Computed values

- Ca5Pd3Sb2 (space group R-3m, rhombohedral): DFT-PBEsol central 80% width of the occupied Pd d PDOS 1.45 eV